Computed values

amorphous phase of HfO2, reaction Hf-O + HBr → Hf-Br + H-O of one molecule with one Hf-O bond, for one 2.21 Å Hf–O bond chosen for its low-energy transition state, attacked Hf coordinated by 7 O, leaving O by 3 Hf, Hf–O–Hf angles 93° and 122° to that bond by PBE0-D3(BJ) on r2SCAN+rVV10 geometries (remark: a learned potential made the glass; the molecule splits at another bond first; the attacked bond doesn't fully break) => calculated zone-centre energy gap of the cell at the product geometry 5.58 eV
gas-phase electron-impact dissociative ionization WHCl5 + e⁻ → H⁺ + WCl5 + 2e⁻ by PBE0-D3(BJ)//ωB97X-D3(BJ) (remark: not checked against measurements) => thermochemical threshold at 0 K 14.94 eV
bare (110) face of tungsten, reaction SiH2(NEt2)2 → SiH(NEt2)2* + H* (SiH2(NEt2)2 = bis(diethylamino)silane) at a full inhibitor layer of (dimethylamino)trimethylsilane (bound by SiMe3(NMe2) → SiC5H14N* + ½ H2; 2.0 per nm²), 10 Pa gas pressure, 1.48 nm² cell by transition-state theory on rev-vdW-DF2//r2SCAN+rVV10 (remark: not checked against measurements; from a constrained structure, not a true saddle; the inhibitors move aside, over an unknown barrier; the top may be a constrained point on the way into the layer; with estimated vibrations) => log10 of the site-normalized net reaction rate in s⁻¹ at 150 °C, with competing channels neglected -5.3, log10 of the site-normalized net reaction rate in s⁻¹ at 250 °C, with competing channels neglected -4.8, log10 of the site-normalized net reaction rate in s⁻¹ at 350 °C, with competing channels neglected -4.5
polar orthorhombic (Pca21) Hf0.5Zr0.5O2 with Al on 6.25% of the cation sites, compensating vacancies on 1.56% of the O sites and uncompensated vacancies on 3.12% of the O sites, stress-free, one quasi-random Hf15Zr15Al2O61 cell, single domain, axis 1 the long one and 3 along the polarization as counted from fluorite by LDA (remark: not checked against measurements) => piezoelectric modulus e33 -1.36 C/m2, piezoelectric modulus e31 -0.92 C/m2, piezoelectric modulus e32 -1.02 C/m2, piezoelectric modulus e15 -0.06 C/m2, piezoelectric modulus e24 0.94 C/m2
OsAl (Pm-3m), Os-Al divacancy by RPBE (remark: the same calculation in r2SCAN missed its lab check on diffusion in compounds; its lowest form is 2 × Os vacancy plus Os on Al's site; a lower path may exist; uses lower magnetic states in which it wasn't relaxed) => migration energy 2.59 eV, sum of defect formation energy and migration barrier, stoichiometric crystal at 300 °C 5.49 eV, E_m relative to the lowest metastable minimum on the path 2.21 eV, transition-state energy referenced to the unreconstructed defect 1.25 eV
entrance-channel complex of the gas-phase HfI4 + Si(NH2)4 → Hf(NHSi(NH2)3)I3 + HI reaction, singlet; second reactant: a molecular model of an amino group; surface modeled: silicon nitride by PW6B95-D3(BJ)//ωB97X-D3(BJ) (remark: not checked against measurements) => enthalpy at 298 K with respect to the infinitely separated reactants -166.1 kJ mol⁻¹
H at the Mo/TaN coincidence phase boundary, (110) plane of Mo against the N-terminated (0001) plane of WC-type TaN, 1 solute per 1.05 nm², 15:14 surface unit cell match, twist angle 0.4°, TaN strain 1.4% and -0.7% by PBEsol (remark: the same calculation in r2SCAN missed its lab check; an idealized interface, with no sites tried inside the TaN; the fracture surfaces are metastable) => free-surface minus interface segregation energy per solute atom (Rice-Wang, negative = embrittling), with the solute on the Mo fracture surface -0.56 eV
H-ended Ge(111), one H bonded to each top-layer Ge atom, reaction Ge-H* + MoO2Cl2 → Ge-MoO2Cl* + HCl (ligand exchange on a hydrogen-ended surface), 1.25 nm² surface cell by r2SCAN+rVV10 => zero-point vibrational contribution to the activation energy out of the adsorbed precursor state -0.08 eV, zero-point vibrational energy (ZPVE) correction to the TS energy, relative to the separated reactants -0.07 eV, ΔZPE_ads before reaction 0.01 eV, ZPE correction to the reaction energy, separated reactants → separated products -0.04 eV
sinoite (Si2N2O), N vacancy, net magnetization 1 μB (q = 0), 0 μB (q = -1) by HSE06 (remark: the same atoms are lower as another defect; such values missed their lab check) => E(q = 0, R_eq of q = -1) − E(q = 0, R_eq of q = 0) 1.21 eV, electron–phonon coupling strength (Huang–Rhys factor) in charge state 0, from the geometry of charge state -1 24, effective mode energy in charge state 0, one-dimensional 0/-1 configuration coordinate 44 meV, E(q = -1, R_eq of q = 0) − E(q = -1, R_eq of q = -1) 1.29 eV, electron–phonon coupling strength (Huang–Rhys factor) in charge state -1, from the geometry of charge state 0 23, effective mode energy in charge state -1, one-dimensional 0/-1 configuration coordinate 51 meV
copper (100) surface, bare before adsorption, with 1.0 × 10¹⁴ O atoms/cm² adsorbed, reaction 1/2 O2(g) → O(surface), 1.01 nm² surface cell by r2SCAN+rVV10 (remark: this method missed its lab check) => coverage-averaged reaction energy, 0 → this coverage -2.31 eV
interstitial H at the coincidence interface of Si-terminated CoSi2(111) with N-terminated WC-type TaN(0001), one solute atom per 0.86 nm², matched at 7:12 surface cells, rotated by 10.9°, TaN strained by -2.2% and -2.2% by r²SCAN (remark: this method missed its lab check; an idealized interface, with no sites tried inside the TaN; a lower structure may exist; the clean interface may be only metastable; the conductor would break within itself first; the fracture surfaces are metastable) => Δ(2γ_int) per solute atom in the Rice-Wang model, solute on the CoSi2 fracture surface (negative = embrittling) -0.54 eV, change in work of separation per unit area, solute on the CoSi2 fracture surface -0.10 J m⁻²
an isolated pair of neutral Ne and Tc atoms, lowest electronic state found, head-on collision, by centre-of-mass energy by scalar-relativistic LDA (remark: not checked against measurements) => minimum internuclear distance at a collision energy of 1000 eV 0.4753 Å, minimum internuclear distance at a collision energy of 3000 eV 0.3109 Å
anatase-phase TiO2 with 2 Y substituted for Ti and 2 Li inserted interstitially in a cell of 8 formula units, energetically most favorable arrangement found, stress-free cell (P-1) by DD-PBE0 on r2SCAN+rVV10 geometries (remark: not checked against measurements; the anatase cell is partly reconstructed) => calculated VBM–CBM gap 3.75 eV
amorphous In-Ga-Zn oxide (In:Ga:Zn = 2:3:1), O atom (bonded to 2 Ga and 2 Zn; 3.43 Å from the defect) at interstitial H (charge -1; as H on metal; nearest metals Ga at 1.6 Å, Zn at 1.7 Å, Ga at 2.5 Å, Ga at 3.0 Å and In at 3.0 Å) by HSE06 on r2SCAN geometries (remark: such values missed their lab check; a learned potential made the glass; usually not the lowest form at this charge; includes a lasting rearrangement of the glass) => NQCC C_Q for ¹⁷O -1.93 MHz
amorphous 2:1:1 indium-gallium-zinc oxide, O atom (bonded to 3 In and 1 Zn; 3.24 Å from the defect) at interstitial H (charge -1; as a hydroxyl; nearest metals In at 2.5 Å, Zn at 2.6 Å, Ga at 2.6 Å, In at 2.6 Å and In at 3.0 Å) by LAK on r2SCAN geometries (remark: such values missed their lab check; a learned potential made the glass; it may ionize in a larger cell; metals trap two of the electrons, and in HSE06 such forms are almost never as stable as charge +1; includes a lasting rearrangement of the glass) => NQCC C_Q for ¹⁷O -2.77 MHz
amorphous In-Ga oxide (In:Ga = 3:1), H atom (neighbours Ga at 1.64 Å (which has 3 O), In at 2.25 Å (5 O); nearest O at 2.69 and 2.70 Å) at an O vacancy holding one H (charge -1; as H on metal; the missing O was bonded to 3 In and 1 Ga; nearest metals Ga at 1.6 Å, In at 2.3 Å, In at 2.6 Å, In at 3.0 Å and In at 3.6 Å) by LAK on r2SCAN geometries (remark: such values missed their lab check, which had only other elements; a learned potential made the glass; it may ionize in a larger cell; metals trap two of the electrons, and in HSE06 such forms are almost never as stable as charge +1) => ²H quadrupolar coupling constant (C_Q) 0.061 MHz, quadrupolar asymmetry 0.34
cubic rocksalt (B1) GaN with calcium and tantalum substituting 4.17% and 2.08% of the cations, respectively, unstressed, disorder represented by a single Ga45Ca2TaN48 quasirandom cell by r2SCAN+rVV10 => cell volume normalised by the number of cation sites 19.15 Å³
the aqueous equilibrium [Ag(H2O)5]⁺ + Cl⁻ ⇌ [AgCl(H2O)2] + 3 H2O by PBE0-D3(BJ)/SMD//B3LYP-D4 with no outer waters (remark: the same calculation in ωB97M-V/SMD missed its lab check; the method's mean absolute error on like measurements is 8.8 log units; a structure keeps a stray imaginary mode) => lg K for complex formation at 25 °C 14.3
gaseous Mo(NtBu)2(OH)2⁻, doublet, anion of: bis(tert-butylimido)dihydroxomolybdenum by ωB97X-D3(BJ) => shortest center-to-ligand Mo-N distance 1.753 Å, longest Mo–N distance from the central atom to a ligand 1.771 Å, shortest center-to-ligand Mo-O distance 1.987 Å, longest Mo–O distance from the central atom to a ligand 2.015 Å, N–Mo–N angle 114 °, smallest N–Mo–O bond angle 114 °
the reaction Ni(Me-amd)* → Ni* + Me-amd* on Al/Ni-terminated NiAl(110) precovered with 5.3 Al(CH3) per nm², 0.94 nm² cell, Me-amd: N,N'-dimethylacetamidinate by RPBE//rev-vdW-DF2 (remark: the saddle has no imaginary mode on a rigid slab) => coverage-induced shift of the transition-state energy from its clean-surface value, both relative to the gas phase 1.32 eV
amorphous Al2O3 surface bearing 7.2 OH groups per nm², reaction OctSH → C8H17S* + H* (by S-H scission; OctSH = 1-octanethiol), 10 Pa gas pressure, 2.22 nm² cell by transition-state theory on optB88-vdW//r2SCAN+rVV10 (remark: r2SCAN+rVV10 missed its lab check on sticking probabilities; one patch of a glass that a learned potential made; the product can fall back, so it assumes a further step that takes 1 s; the slab has a lower form; with estimated vibrations) => log10 of the site-normalized net reaction rate in s⁻¹ at 150 °C, with competing channels neglected -7.5, log10 of the site-normalized net reaction rate in s⁻¹ at 250 °C, with competing channels neglected -8.2, log10 of the site-normalized net reaction rate in s⁻¹ at 350 °C, with competing channels neglected -9.5, log10 of the site-normalized net reaction rate in s⁻¹ at 450 °C, with competing channels neglected -10.4
4H-SiC (P63mc), B on C's site next to B on C's site, 4H polytype, charge +1, spin 1/2, on the quasi-cubic site of C and the quasi-cubic site of C, about C1 symmetry, nucleus: Si with 2 C at 1.83 to 1.84 Å and 2 B at 1.97 to 1.98 Å, 1.98 Å from the atom with the most spin by DD-PBE0 on HSE06 geometries (remark: probably depends on the cell's size; the isotropic part lacks core polarization) => Si-29 contact hyperfine constant 10.4 MHz, b(²⁹Si) (A∥ = a + 2b) 2.37 MHz
amorphous 3:1:1 indium-gallium-zinc oxide, O atom (neighbours Zn at 1.91 Å (which has 4 O), Zn at 2.03 Å (5 O), In at 2.16 Å (6 O), Zn at 2.28 Å (5 O)), melt-quench model no. 1, without defects, 1 eV smearing, energy calibration from the experimental ZnO peak position by LAK with a full core hole on r2SCAN geometries (remark: not checked against measurements; a learned potential made the glass) => O K-edge absorption intensity at the top of peak 1 of 4 (as a cross section) 1.03 Mb, O K-edge XAS peak cross-section (peak 2 of 4) 0.78 Mb, O K-edge absorption cross section at the 3rd of 4 peaks 0.48 Mb, oxygen K-edge X-ray absorption cross section at peak 4 of 4 0.40 Mb
silicon (100) surface in the 2×1 reconstruction with one hydrogen atom at each end of every dimer, etch step (*Si)2(*SiH)SiH + HCl(g) → (*Si)2SiHCl + *SiH2 (HCl breaking the Si-Si dimer bond; biaxially strained by -2%), 1.14 nm² surface cell by transition-state theory on RPBE//r2SCAN+rVV10 (remark: r2SCAN+rVV10 missed its lab check on barriers) => log10(r/s⁻¹) for barrier crossing per vacant site from the gas at 1 Torr and 25 °C -24.0, log10(r/s⁻¹) for barrier crossing per vacant site from the gas at 1 Torr and 250 °C -12.3, log10(r/s⁻¹) for barrier crossing per vacant site from the gas at 1 Torr and 600 °C -6.0
aqueous cleavage of the Ga-O bond of Ga(OH)2(H2O)-OGa(OH)2(H2O) (a cluster model of Ga2O3) by oxalic acid, pathway with the entering group first bound to the metal, at 1 M etchant with 3 more explicit waters by B3LYP-D4/C-PCM (remark: this method missed its lab check; the metal has fewer neighbors than in many solids, so may react far more easily than its film; the metal may hold too few waters; ωB97M-V's barriers on metals are below measured ones; forms with a further bridge, which can be much lower, were left out) => G(top) − G(bottom) at 25 °C for the two points that set the ωB97M-V barrier 54.3 kJ mol⁻¹
CH3CH(CH2)CH3(ads) → CH3C(CH2)CH3(ads) + H(ads) on Al-terminated RuAl(100) by harmonic transition-state theory on RPBE//rev-vdW-DF2 => log10(k_f/s⁻¹) at 200 °C 3.6, log10(k_f/s⁻¹) at 300 °C 5.2, log10(k_f/s⁻¹) at 400 °C 6.4, log10(k_rev/s⁻¹) at 300 °C, per site at unit coverages 9.7
Si0.5Ge0.5(100) (2×1) reconstruction with one F on each atom of the dimers, etch step F2(g) → F (on a further Si) + F (on its neighbour Ge and a further Si), with the surface's Ge-Si parted (the first reaction of F2 near the Ge-Ge back bond of (*Ge)2GeF2; once the site has reacted with 1 F2), 1.22 nm² surface cell by rev-vdW-DF2//r2SCAN+rVV10 (remark: r2SCAN+rVV10 missed its lab check on barriers; another bond may react more easily; one random arrangement of the alloy; the saddle may be that of another motion) => activation energy from the adsorbed state 0.02 eV, energy of the TS referenced to the separated reactants -0.09 eV, activation barrier in the reverse direction 5.56 eV, overall energy barrier (largest energy rise from any state to any later state) 0.02 eV
alpha-quartz SiO2, B–F defect pair (B_Si–F_i), charge -1, spin 1/2, about C1 symmetry, nucleus: O with 2 Si at 1.66 to 1.84 Å, part of the defect and with the most spin by r2SCAN on HSE06 geometries => Voronoi spin population of the atom 0.508 electrons
adsorbate-free Ru (0001) facet, Mo atom (in MoO2; bonded to 2 O, and to 2 Ru of the surface) of the adsorbed product of the step MoO2Cl* → MoO2* + Cl* (earlier: MoO2Cl2 dissociates at its bond to Cl), at a coverage of 0.99/nm² by RPBE ΔSCF on r2SCAN+rVV10 geometries (remark: its lab check passed, but had no case like this; its calibration, in a metal, may not carry over; the product may have lower forms; less sure for a transition metal in a compound) => Mo 3d5/2 core-level binding energy (CLBE, Fermi-level reference, aligned to one measured peak) 228.60 eV
180° polarization domain wall on (11-20) in wurtzite-structure AgI, armchair IDB by r2SCAN+rVV10 (remark: not checked against measurements; a lower form on the path isn't counted) => domain wall formation energy per unit area -4.2 mJ/m², domain-wall migration barrier per unit area 25.2 mJ/m², depinning field for rigid motion of the whole domain wall at 0 K 18 MV/cm
gas-phase dissociative ionization e⁻ + Co(CO)(NO)(NCMe) → Co(CO)(NCMe) + NO⁺ + 2 e⁻, NCMe: acetonitrile by ωB97M-V//ωB97X-D3(BJ) (remark: not checked against measurements; the double hybrid and the other functionals disagree; spin-contaminated) => thermochemical threshold at 0 K 10.83 eV
CaSi (Cmcm), Si_Ca-V_Ca pair by r²SCAN (remark: not checked against measurements; uses lower magnetic states in which it wasn't relaxed) => pair binding energy (> 0 is attractive) for Ca vacancy and Si on Ca's site 0.14 eV